Simulation summary

1. amorphous Ga-Zn oxide (Ga:Zn = 2:1), Ga atom (bonded to 4 O; 3.66 Å from the defect) at an O vacancy with two H 3.4 and 5.8 Å away (charge +2; as one H on metal and a hydroxyl; the missing O was bonded to 2 Ga and 1 Zn; the metals nearest to the vacant site are Ga at 1.7 Å, Ga at 2.0 Å, Zn at 2.2 Å, Ga at 3.3 Å and Zn at 3.4 Å): LAK on r2SCAN geometries (remark: such values missed their lab check; a learned potential made the glass; includes a lasting rearrangement of the glass) ⁷¹Ga NMR quadrupolar coupling parameter C_Q 20.3 MHz